Calculated properties

| Formula | Case | Functional | Remark | Segregation energy from its most stable site in bulk Ru (negative if bound) [eV] |
|---|---|---|---|---|
| O guest atom in an interstitial hole of the asymmetric 70° (10 6̄ 4̄ 1)/(8 6̄ 2̄ 9̄) grain boundary of A3 (hcp) Ru | site ranked 130 of 137 from the most stable by a learned potential, 0.99 solute atoms per nm² | RPBE | not checked against measurements | -0.12 |